Computed values

zinc-blende gallium antimonide in No. 216 by DFT-r2SCAN => net magnetic moment 0.0 μB/atom
long-period superstructure ε-Cu3Sn(130) surface by DFT-r2SCAN => work function 4.5 eV
Nb2WB2 in P4/mbm by DFT-r2SCAN => volume 12 Å³/atom
hexagonal Sc4Al3C6 in No. 194 by DFT-r2SCAN => bulk modulus 168 GPa
monoclinic Cu2Nb8O21 in No. 12 by DFT-r2SCAN => elongation of the equilibrium shape 1.2, flatness of the equilibrium shape 1.311, share of the equilibrium shape on its main form of face 22 %, mean surface energy of the equilibrium shape 0.97 J/m², formation energy of a 5 nm particle -2.560 eV per atom
tetragonal KPt3Si in No. 99 by DFT-r2SCAN => formation energy -0.4 eV/atom
Sr2AgScO4 in P21/c by DFT-HSE06 => theoretical band gap 3.1 eV
triclinic Y2SiO4(CO3) in No. 2 by DFT-r2SCAN => shear modulus 65 GPa, Young's modulus 169 GPa